borophosphosilicate glass with three B and two P to 14 Si (modelled as Si28B6P4O75), reaction P-O + NH3 → P-NH2 + H-O of one molecule with one P-O bond, at one 1.58 Å bond picked for a low transition state and for a low product, with the attacked P bonded to 4 O, and the leaving O to 1 P and 1 Si at an angle of 122° to the bond
functional: PBE0-D3(BJ) on r2SCAN+rVV10 geometries
remark: the same calculation in r2SCAN+rVV10 missed its lab check on reaction energies; the glass is a bond-switching model; other bonds change too
product-state energy with the free molecule plus empty glass as the zero of energy (negative = more stable): -0.66 eV

the gas-phase reaction Al(CH3CH(CH3)O)(N(CH3)2)2 → Al(N(CH3)2)2(CH3CHO) + CH3
functional: CCSD(T)//PBE0-D3(BJ)
remark: not checked against measurements
molar enthalpy of reaction at 298 K: 356.0 kJ mol⁻¹

SiO2 (amorphous, Si-CH3 coverage 4.1 nm⁻²), F atom (bonded to C of the surface) of reacted ClF3 (split into ClF (with no bond to the surface), CH3F (with CH3 from the slab, with no bond to the surface) and F (on Si)), coverage 0.69 per nm²
functional: HSE06 ΔSCF on r2SCAN+rVV10 geometries
remark: its lab check passed, but had no case like this; one small patch, and a learned potential made the glass; other products may be lower
F 1s BE (vs. E_vac of the adsorbate-free surface, one-point calibration to experiment): 691.14 eV

gas-phase reaction Mo(NtBu)2(OiPr)2 → Mo(NtBu)2(OiPr) + OiPr
functional: r2SCAN-D4//PBE0-D3(BJ)
remark: not checked against measurements
BDE_298: 383.7 kJ mol⁻¹